[r²SCAN+rVV10] Tb2Tl3SbSe6 [C2/m]: formation enthalpy = -1.20 eV per atom
[r²SCAN] La8FeNi2 [C2/m]: formation enthalpy = 0.00 eV per atom
[r²SCAN] Ni5FeSb [P4/mmm]: formation enthalpy = -0.06 eV per atom
[r²SCAN] Fe4ZrGe6 [I-42m]: formation enthalpy = -0.06 eV per atom
[r²SCAN] Sn3Ga2 [I4/mmm]: formation enthalpy = 0.23 eV per atom
[r²SCAN] La3Ir2Cu4 [C2/m]: formation enthalpy = -0.40 eV per atom
[r²SCAN] La2RhPt [Amm2]: formation enthalpy = -1.04 eV per atom
[r²SCAN] Sr2Co2GaC [Immm]: formation enthalpy = -0.13 eV per atom
[r²SCAN+U] V2TaMnO8 [Cmmm]: formation enthalpy = -2.58 eV per atom
[r²SCAN+U] Fe4Cu3PrO12 [Im-3]: formation enthalpy = -1.56 eV per atom
[r²SCAN+rVV10] Sn2CaF6 [P-1]: formation enthalpy = -3.06 eV per atom
[r²SCAN] GaAcF6 [R-3m]: formation enthalpy = -3.74 eV per atom